First-principles data

Crystal; Method; Remark; Thermodynamic threshold energy at 0 K [eV]
gas-phase dissociative ionization e⁻ + Sc(vinyl)Cl2 → ScCl2⁺ + C2H3 + 2 e⁻; CCSD(T)//ωB97X-D3(BJ); not checked against measurements; 10.81
gas-phase ion-pair formation e⁻ + Mg(iPr)Cl → MgCl⁻ + iPr⁺ + e⁻; PBE0-D3(BJ)//ωB97X-D3(BJ); not checked against measurements; 7.85